{"compound": "C₁₀H₆B₂F₄N₄", "space_group": "C2/m", "method": "HSE06+D3", "electron effective mass [electron masses]": 3.13}
{"compound": "ordered WS₁.₅Se₀.₅", "space_group": "Cm", "system": "+1.2% biaxial strain in the (100) plane", "method": "r2SCAN+D3(BJ)", "remark": "doubtful", "electron effective mass [electron masses]": 0.46}